Simulation summary

We ran AM05 on Nb3Sb (space group Pm-3n) (-3.6% biaxial strain in the (001) plane, other dimensions held) (remark: doubtful) and found that its density of electronic states g(E) within roughly 0.2 eV on either side of the Fermi level is 0.431 states/eV per atom. We ran r²SCAN on Ti5FeSn2 (space group Amm2) (at 15 GPa) and found that its net spin moment is 0.13 Bohr magnetons per atom. We ran PET-MAD-S 1.6 (machine-learned potential) on willemite-II Si<sub>3</sub>N<sub>4</sub> (sheared by +1.12% between the [001] and [110] axes) and found that its total energy per atom referenced to zero strain is 0.791 meV atom⁻¹ and its shearing stress (τ) is 2.421 GPa. We ran PET-OMat-S (machine-learned potential) on CoPdSi<sub>2</sub> (space group P2<sub>1</sub>) (-4.5% biaxial strain parallel to (001)) and found that its cell volume per atom is 12.5 Å3/atom. When WSn2 (space group P6422) is calculated with r²SCAN (remark: doubtful: it includes the strain energy of another functional's geometry), the formation energy is 0.57 eV/atom. We ran PBEsol on Nb<sub>3</sub>AsP<sub>2</sub> (space group Cm) (+3% biaxial strain parallel to (001)) and found that its unit-cell parameter a is 12.22 Å, its lattice constant b is 3.457 Å, its c-axis length is 9.871 Å, its crystallographic density D<sub>x</sub> is 6.915 g cm⁻³, its average nearest-neighbor distance is 2.549 Å and its shortest As–neighbor distance in the first coordination shell is 2.611 Å. When Si<sub>5</sub>Ge<sub>3</sub> (space group P-43m) (at 2 gigapascals) is calculated with PBEsol (remark: without LO-TO splitting), the highest Γ-point phonon frequency is 479 cm-1. When Si3Ge5 (space group Pmm2) (-1.5% biaxial strain in the (100) plane) is calculated with GFN1-xTB (tight binding) (remark: doubtful: the gap is so narrow that the bands may be crossed or inverted), the computed direct band gap is 0.183 eV. We ran PBEsol on CdHgZn<sub>2</sub>Te<sub>4</sub> (space group R3m) (+0.75% biaxial strain parallel to (0001)) (remark: doubtful: the gap is so narrow that the bands may be inverted) and found that its hole effective mass (harmonic mean over directions) is 0.066 m0. When Li<sub>2</sub>MnSnO<sub>4</sub> (space group Imma) is calculated with PBE+U, the unit-cell parameter a is 6.179 Å, the lattice constant b is 6.245 Å and the c-axis length is 8.968 Å. We ran PBE on InGaAlP<sub>3</sub> (space group Imm2) and found that its crystallographic density D<sub>x</sub> is 3.730 g cm⁻³, its average nearest-neighbor distance is 2.422 Å, its unit-cell parameter a is 3.990 Å, its lattice constant b is 3.996 Å, its c-axis length is 17.00 Å and its average of the 4 shortest interatomic distances from the P site is 2.450 Å. We ran PBE on antifluorite K<sub>2</sub>ReBr<sub>6</sub> (space group Fm-3m) (+2.4% biaxial strain parallel to (001)) (remark: not the ground state) and found that its net spin moment is 0.33 Bohr magnetons per atom. When NbPt3S6Se2 (space group P2/m) (-2% biaxial strain in the (100) plane) is calculated with optB88-vdW (remark: doubtful), the density of electronic states g(E) within roughly 0.4 eV on either side of the Fermi level is 0.340 states/eV per atom and the total energy per atom referenced to zero strain is 7.477 meV atom⁻¹. We ran r²SCAN on HfZrO4 (space group Pc) (remark: doubtful) and found that its hole effective mass (harmonic mean over directions) is 2.553 m0. When B2NP (space group P-6m2) is calculated with PET-MAD-S 1.6+D3(BJ) (machine-learned potential), the shear modulus (VRH average) is 39.15 GPa, the Hill Young's modulus E<sub>H</sub> is 103.6 GPa, the elastic constant C<sub>11</sub> is 465.9 GPa, the elastic constant C<sub>12</sub> is 235.5 GPa, the elastic constant C<sub>13</sub> is -1.86 GPa and the elastic constant C<sub>33</sub> is 39.86 GPa. When β-GaS (space group P6<sub>3</sub>/mmc) (-1.5% biaxial strain parallel to (0001)) is calculated with PBEsol+D3(BJ) (remark: without LO-TO splitting), the highest Γ-point phonon frequency is 389 cm-1. When unstrained GaS (β, P63/mmc) is measured, the highest zone-centre phonon is 360.7 cm⁻¹ (298 K, A1g mode, Raman). We ran PET-MAD-S 1.6+D3(BJ) (machine-learned potential) on demicheleite-(Br) (BiSBr) (+1% biaxial strain parallel to (010)) and found that its total energy per atom referenced to zero strain is 0.654 meV atom⁻¹ and its average of the two in-plane principal stresses (tension taken as positive) is 0.385 GPa. We ran PBE on InLi7O4 (space group C2/m) and found that its computed bandgap energy is 0.77 eV. When vacancy-ordered double perovskite Cs<sub>2</sub>SnI<sub>6</sub> (+0.75% biaxial strain parallel to (001)) is calculated with PBEsol (remark: without LO-TO splitting), the highest Γ-point phonon frequency is 158 cm-1. We ran PBEsol on Mg2Cd3Te5 (space group R3m) (+2% uniaxial strain along [0001], other dimensions held) and found that its hole effective mass (harmonic mean over directions) is 0.242 m0, its total energy per atom referenced to zero strain is 2.362 meV atom⁻¹ and its uniaxial stress (tension positive) is 1.227 GPa. When LiMnAu<sub>2</sub> (space group Fm-3m) (at 2 gigapascals) is calculated with PBEsol, the density of electronic states g(E) within roughly 0.2 eV on either side of the Fermi level is 0.445 states/eV per atom, the Fermi-surface average of v<sub>F</sub> is 7.746 10⁵ m/s, the electron spin polarization in an energy window around E<sub>F</sub> is -33.94 % and the maximum local spin moment is 3.764 μ_B. We ran PBE on ZrSi<sub>5</sub>N<sub>8</sub> (space group I-4) and found that its average electron effective mass is 1.03 m0. We ran r²SCAN on Pb<sub>3</sub>Sn<sub>2</sub>ZnS<sub>6</sub> (space group P4mm) and found that its unit-cell parameter a is 4.137 Å, its c-axis length is 17.50 Å, its crystallographic density D<sub>x</sub> is 6.193 g cm⁻³, its average nearest-neighbor distance is 2.638 Å, its shortest Sn–neighbor distance in the first coordination shell is 2.694 Å and its longest Sn–X distance (X = first-shell neighbor) is 2.926 Å. When rock salt ScN is calculated with LDA, the density of electronic states g(E) within roughly 0.2 eV on either side of the Fermi level is 0.034 states/eV per atom. When SnSiO<sub>4</sub> (space group P2<sub>1</sub>) (sheared by +3.6% between the [100] and [010] axes) is calculated with PBEsol, the average electron effective mass is 0.53 m0. When Zn<sub>5</sub>S<sub>4</sub>Se (space group R3m) (uniaxially strained by +0.5% along [1-100]) is calculated with PBEsol, the hole effective mass (harmonic mean over directions) is 0.388 m0, the total energy per atom referenced to zero strain is 0.074 meV atom⁻¹ and the uniaxial stress (tension positive) is 0.625 GPa. We ran PET-OMat-S (machine-learned potential) on Mg<sub>4</sub>STe<sub>3</sub> (space group P-4m2) (+1.5% biaxial strain parallel to (001)) and found that its lowest zone-center optical phonon frequency (negative if imaginary) is 45.58 cm-1. We ran vdW-DF on IrCo<sub>5</sub> (space group Amm2) and found that its net spin moment is 1.37 Bohr magnetons per atom. We ran PBE on InGaP<sub>2</sub> (space group P-4m2) (lattice parameters set to InGaAs<sub>2</sub> values) and found that its bulk modulus is 31 GPa. We ran optB88-vdW on epsilon-InSe (space group P-6m2) and found that its shear modulus (VRH average) is 13.18 GPa, its Hill Young's modulus E<sub>H</sub> is 33.76 GPa, its elastic constant C<sub>11</sub> is 59.78 GPa, its elastic constant C<sub>12</sub> is 20.67 GPa, its elastic constant C<sub>13</sub> is 13.17 GPa and its elastic constant C<sub>33</sub> is 31.34 GPa. We ran MACE-MPA-0 (machine-learned potential) on Mn3FeSi4 (space group R3) (+2% uniaxial strain along [0001]) and found that its cell volume per atom is 11.7 Å3/atom. We ran r2SCAN+rVV10 on alpha-SnSe (space group Pnma) and found that its formation energy is -0.48 eV/atom. In experiments on it, the formation enthalpy is -0.46 eV/atom (298.15 K).